Calculated properties

Compound & Theory & Remark & Electron barrier [eV] & Hole barrier [eV] \\
\hline
Lu on top of AlSb(110) & r2SCAN with HSE06 band edges & this method failed a lab check: a barrier's change between two contacts on one III–V crystal; this method failed a lab check: a barrier's change between two nitrides or other such compounds on Si or Ge & 0.667 & 0.904 \\